* elementary step CH$_{3}$CHCH$_{2}$* + * → CH$_{2}$CHCH$_{2}$* + H* on CoSi$_{2}$(111) with Si termination: harmonic transition-state theory on RPBE//rev-vdW-DF2 log10(k$_{rev}$/s⁻¹) at 300 °C, per site at unit coverages 8.7, log10 of the reaction probability per gas-surface collision at 300 °C -10.7
* OH/NH-covered β-Si$_{3}$N$_{4}$(0001), with 6.0 OH nm⁻² and 6.0 NH nm⁻², reaction OH* + AcOH → OAc* + H2O (AcOH = acetic acid), cell footprint 1.50 nm², gas pressure set to 10 Pa: transition-state theory on HSE06-D3(BJ)//r²SCAN+rVV10 (remark: r2SCAN+rVV10 missed its lab check on sticking probabilities; the slab has a lower form) log10 of net reaction events per site per second at 150 °C, disregarding competing reactions -13.2, log10 of net reaction events per site per second at 250 °C, disregarding competing reactions -10.9, log10 of net reaction events per site per second at 350 °C, disregarding competing reactions -9.3, log10 of net reaction events per site per second at 450 °C, disregarding competing reactions -8.1
* gaseous SiCl(OEt), name: chloro(ethoxo)silicon: ωB97M-V//ωB97X-D3(BJ) cation energy change on optimisation from the neutral molecule's geometry -0.66 eV
* m-Hf$_{0.5}$Zr$_{0.5}$O$_{2}$ (101) slab in vacuum (P21/c, 8 cation layers), bare, with alternating planes of hafnium and zirconium: r²SCAN+rVV10 (remark: not checked against measurements) σ$_{surf}$ along the 5.21 Å cell vector (tension-positive convention) 1.53 N/m, surface stress perpendicular to the 5.21 Å cell edge (tensile positive) -0.60 N/m, absolute shear surface stress along the 5.21 Å lattice vector 0.02 N/m
* HCl adsorbate on a tetragonal MoSi$_{2}$(112) slab with Si termination and a pre-existing Si adlayer of 4.8 atoms/nm², supercell area of 1.24 nm²: r²SCAN+rVV10//rev-vdW-DF2 (remark: the same calculation in rev-vdW-DF2 missed its lab check on clean surfaces) E$_{ad}$ (negative = bound) -0.36 eV, change in adsorption energy relative to the clean surface (positive = weaker binding) -0.07 eV
* reaction Ti(HN(CH3)2)(N(CH3)2)N* → Ti(N(CH3)2)N* + HN(CH3)2* on N/Ti-terminated TiN(100): optB88-vdW//rev-vdW-DF2 (remark: the same calculation in rev-vdW-DF2 missed its lab check) activation barrier relative to the adsorbed reactant 1.06 eV
* ZrAuGa (space group P-6m2), r2SCAN structure: LAK + Boltzmann transport with a constant mean free path (remark: not checked against measurements) orbital magnetoresistance with the field perpendicular to the current (three-axis average, field × mean free path = 100 T nm) 0.85 %, orbital magnetoresistance with the field perpendicular to the current (three-axis average, field × mean free path = 1000 T nm) 45 %, orbital Δρ$_{∥}$/ρ$_{0}$ averaged over three axes at Bℓ = 100 T·nm 0.31 %, orbital Δρ$_{∥}$/ρ$_{0}$ averaged over three axes at Bℓ = 1000 T·nm 12 %
* interstitial H in amorphous In-Ga-Zn oxide (In:Ga:Zn = 2:1:1): HISS (remark: a learned potential made the glass; leaves out levels buried in the valence band) σ(occupied KS H level) over sites, q = -1 0.26 eV
* α-cristobalite SiO$_{2}$ (101) with silanol number α$_{OH}$ = 4.9 nm⁻² (single silanols), surface O atom (bonded to Si, and to Hf of the adsorbate; 0.4 Å below the adsorbate-free surface's top heavy atom) beside the adsorbed product of the step O-Hf(NEt2)3* + H → O-Hf(NEt2)2(NEtCHMe)* + H2 (earlier: Hf(NEt2)4 binds at O-H and loses NEt2 as HNEt2), coverage 0.61 × 10¹⁴ cm⁻²: r²SCAN+rVV10 (remark: the product may have lower forms) r(O-Si) 1.59 angstrom, O–Hf(ads) bond length 1.99 angstrom
* monoclinic hafnium(IV) oxide (space group P2$_{1}$/c), F–F complex ($\mathrm{F_{O}}$–$\mathrm{F_{i}}$), charge -1, spin 1/2, on the O site with 3 Hf at a mean 2.08 Å, about C1 symmetry, nucleus: Hf with 7 O at 2.07 to 2.30 Å, 3.27 Å from the atom with the most spin: HSE (remark: hardly checked against measurements for such a metal; the orbital term is left out, and may be large; the isotropic part lacks core polarization) A$_{iso}$(¹⁷⁷Hf) -16.0 MHz, dipolar ¹⁷⁷Hf hyperfine coupling constant T (A∥ = a$_{iso}$ + 2T) 5.14 MHz
* interstitial oxygen in an m-HfO$_{2}$(001) stack contacted on both sides by TaC(001) electrodes, at a depth of 3.9 Å into the electrode from interface 2, 7.5×10¹³ cm⁻²: GGA-PBEsol (remark: one site in one model; only its sign was checked against measurements) electron barrier shift (positive for an increase in effective work function) 0.00 eV
* gaseous Sr(C5Me5)⁻, singlet, anion of: (pentamethylcyclopentadienyl)strontium: ωB97X-D3(BJ) Sr–C distance (center to ligand) 2.826 angstrom
* third intermediate in the aqueous cleavage of the Si-Sn bond of Si(OH)3-SnH3 (a cluster model of SiGeSn) by water, 3 further explicit waters, in pure water, associative path; at this point: with the bond broken and a new group on the center: B3LYP-D4/C-PCM Si–Sn_LG distance (LG: leaving group) 4.813 angstrom
* low-density a-InGaZnO$_{4}$ model with ρ = 4.75 g·cm⁻³, Ga atom (bonded to 4 O at 1.81 to 1.90 Å) (the higher in coupling of 2 such), pristine structure from quench run 1: LAK on r²SCAN geometries (remark: such values missed their lab check; a learned potential made the glass; the sign means little, as η is near 1) ⁷¹Ga quadrupolar coupling constant C_Q 18.0 MHz
* surface reaction SiH$_{3}$CH$_{2}$CHCH$_{2}$_ads → SiH$_{2}$CH$_{2}$CHCH$_{2}$_ads + H_ads on CoSi(100), Co/Si termination: harmonic transition-state theory on RPBE//rev-vdW-DF2 (remark: the barrier may be too low, as DFT didn't follow the whole path; it probably has a faster way to split) log10 of the forward rate coefficient in s⁻¹ at 200 °C 10.1, log10 of the forward rate coefficient in s⁻¹ at 300 °C 10.5, log10 of the forward rate coefficient in s⁻¹ at 400 °C 10.9, log10(k$_{rev}$/s⁻¹) at 300 °C, per site at unit coverages 7.7, log10 of the reaction probability per gas-surface collision at 300 °C -0.1
* gaseous SnMe3(NCO), name: (isocyanato)trimethyltin: ωB97X-D3(BJ) Sn–C distance (center to ligand) 2.122 angstrom, distance between the tin and nitrogen atoms 2.042 angstrom, angle subtended at Sn by two C atoms 114 deg, smallest carbon–tin–nitrogen angle 104 deg, maximum bond angle θ(C-Sn-N) 105 deg
* Si(111) with one Cl bonded to every outermost Si atom, etch step (*Si)SiCl3 + *Si-Cl → *Si-*Si + SiCl4(g), where the two that stay were already bonded before the step (SiCl4 leaving, with a neighbour's Cl; once the site has reacted with 2 HCl), 1.15 nm² supercell: rev-vdW-DF2//r²SCAN+rVV10 (remark: not checked against measurements; includes the strain of a crowded layer) reaction energy to separated products at the most favourable site found -0.25 eV, surface reaction energy before product desorption -0.61 eV
* the gas-phase reaction NbBr5 → NbBr4 + Br: RPBE//PBE0-D3(BJ) (remark: not checked against measurements) ΔH$_{r}$(T = 298 K) 203.0 kJ/mol
* cyclo[CH(SiCl$_{3}$)CHCHCHCH](ads) → cyclo[CH(SiCl$_{2}$)CHCHCHCH](ads) + Cl(ads) on the Ni-terminated (100) surface of δ-Ni$_{2}$Si, indexed with b < a < c: optB88-vdW//rev-vdW-DF2 (remark: the same calculation in rev-vdW-DF2 missed its lab check; the barrier may be too low, as DFT didn't follow the whole path) activation barrier relative to the adsorbed reactant 1.27 eV, transition-state energy relative to the gas-phase reactant -0.91 eV
* the aqueous equilibrium [Fe(H2O)6]²⁺ + NH3 ⇌ [Fe(NH3)(H2O)5]²⁺ + H2O: ωB97M-V/SMD//B3LYP-D4 with no outer waters (remark: this method missed its lab check; the method's mean absolute error on like measurements is 8.1 log units) log₁₀ K$_{bind}$ (25 °C) 4.5, standard Gibbs energy of reaction (Δ$_{r}$G°) at 25 °C -25.6 kJ/mol
* AlN(0001), with three F for every four top Al atoms, etch step *AlF + HF(g) → *AlF-F + H (on 1 N) (HF splitting its H-F bond), at a site with one N that starts bonded to Al at 1.91, Al at 1.91, Al at 1.91 and Al at 1.91 Å, 1.00 nm² cell: r²SCAN+rVV10 (remark: the polar slab has an unscreened field) μ$_{⊥}$(products adsorbed) − μ$_{⊥}$(initial surface) per cell, positive toward the vacuum 0.06 e Å
* Ta (elemental tantalum) (space group Im$\bar{3}$m), freestanding 0.5-nm-thick (100)-oriented thin film, number of atomic layers: 3, T: 300 K, transport axis: [011]: PBEsol on rescaled r²SCAN geometries (remark: not checked against measurements) width-normalized ballistic conductance 7.05 G₀/nm, Sharvin conductance per unit area 1.11 ×10¹⁵ S/m², ratio of ballistic conductance per cross-sectional area to that of the bulk 0.619, electrical conductivity normalized to the bulk value for the same constant relaxation time 0.563
* reaction cod* + O* → cyclo[CCH2CH2CHCHCH2CH2CH]* + OH* on Ir(111), cod: 1,5-cyclooctadiene: rev-vdW-DF2 (remark: not checked against measurements) ΔE$_{rxn}$ (species adsorbed separately) -0.17 eV
* gas-phase dissociation n-C4H10⁺ → nBu⁺ (rearranged) + H, parent molecule: butane: ωB97M-V//ωB97X-D3(BJ) (remark: not checked against measurements) dissociation energy at 0 K 1.10 eV
* C on Se's site in free-standing monolayer SnSe (puckered): rev-vdW-DF2 (remark: its spin or shape changed in this method; a lower bound, as the guest's own compounds aren't counted; not checked against measurements) neutral formation energy, Sn-rich, with C from graphite 3.79 eV, neutral formation energy, Se-rich, with C from graphite 4.47 eV
* the aqueous cleavage of the Si-Ge bond of Si(GeH3)3-GeH3 (a cluster model of SiGe) by OH⁻, 3 further explicit waters, etchant at 1 mol/L, associative path: ωB97M-V/SMD//B3LYP-D4 (remark: this method missed its lab check; ωB97M-V's barriers for Ge and SiGe are far above those from measured etch rates) gas-phase electronic energy component of the Gibbs free energy of activation at 25 °C -103.1 kJ/mol, implicit solvation term in ΔG‡ (25 °C) 88.7 kJ/mol, contribution of the zero-point energy change to the free energy of activation at 25 °C 10.6 kJ/mol, ΔH$_{therm}$ contribution to ΔG‡(25 °C) -2.7 kJ/mol, activation entropy term −TΔS‡ at 25 °C 62.0 kJ/mol
* amorphous gallium zinc oxide with an atomic Ga:Zn ratio of 1:2, Zn atom (neighbours O at 1.91, 1.92, 1.95 and 2.12 Å; nearest metal Zn at 2.75 Å), pristine structure from quench run 2: r²SCAN ΔSCF (remark: not checked against measurements; a learned potential made the glass) Zn 2p XPS binding energy shift vs. the mean over Zn atoms in the defect-free film -0.04 eV
* adsorbed SiF$_{4}$ on Mo(111): RPBE//rev-vdW-DF2 (remark: the same calculation in rev-vdW-DF2 missed its lab check) E$_{ad}$ (negative = bound) 0.11 eV, energy of formation from HF(g), SiH$_{4}$(g) and H$_{2}$(g) -4.52 eV
* reaction Ru(dmbd)(CO)* → Ru(CO)* + dmbd* on Ru(10-11), dmbd: 2,3-dimethylbutadiene: RPBE//rev-vdW-DF2 (remark: this method puts whole depositions too far uphill) ΔE$_{rxn}$ (species adsorbed separately) -0.09 eV
* gas-phase reaction Cd(NEt2)2 → CdH(NEt2) + EtN=CHMe: r²SCAN-D4//PBE0-D3(BJ) (remark: not checked against measurements) enthalpy of activation at 298 K (one step) 161.5 kJ/mol
* the gas-phase ion-pair formation e⁻ + MnI(CO)5 → MnI(CO)4⁻ + CO⁺ + e⁻: ωB97M-V//ωB97X-D3(BJ) (remark: not checked against measurements) thermodynamic threshold energy at 0 K 13.13 eV
* fluorinated (010)-oriented beta-phase Ga$_{2}$O$_{3}$, fluorine areal density 11.6×10¹⁴ cm⁻², reaction Ga* + F* + Ga(NMe2)3(g) → Ga(NMe2)* + GaF(NMe2)2(g) at a top Ga atom (originally bonded to 3 F and 2 O), 1.37 nm² supercell: RPBE//r²SCAN+rVV10 (remark: not checked against measurements; the surface is metastable, as it has a lower form) reaction energy of the ligand's uptake -0.89 eV